{"compound": "N5Ti4", "space_group": "I4/m", "method": "DFT (r2SCAN)", "magnetic moment [μB per atom]": 0.00}
{"compound": "HfRu2Zr", "space_group": "Fm-3m", "method": "DFT (r2SCAN)", "E_form [eV/atom]": -0.81}
{"compound": "LuAP (AlLuO3)", "method": "DFT (r2SCAN)", "κ_L along the highest-κ direction at 300 K (r2SCAN, BTE) [W/(m·K)]": 11.55, "relative increase in r²SCAN κ_lat at T = 300 K on removing phonon-isotope scattering [%]": 0.32}
{"compound": "FeMoO7V", "space_group": "P-1", "method": "derived from Berry phases for the Born charges (r2SCAN+U)", "maximum principal value of the molybdenum Born effective charge tensor [e]": 5.67}